Simulation summary

YPd$_{6}$Hg$_{5}$ intermetallic [Cmmm], (010)-oriented surface; DFT (r2SCAN); adsorption energy of whole H2S in r2SCAN -0.47 eV
scandium sulfide (Sc$_{2}$S) [R$\bar{3}$m]; r2SCAN+rVV10; energy of formation -1.4 eV/atom
Ge$_{2}$SiSe$_{6}$ [C2/c], (10$\bar{1}$)-oriented surface; band alignment in G0W0 (on r2SCAN's bands) (remark: about 0.4 eV less on a face of like energy); ionisation energy by G0W0 7.12 eV; electron affinity by G0W0 4.56 eV; barrier for holes from rutile TiO2 by G0W0 -1.05 eV; limiting barrier from rutile TiO2 by G0W0 -1.05 eV
perovskite TiGdO$_{3}$, (100)-oriented surface; DFT (r2SCAN); ionization energy 3.1 eV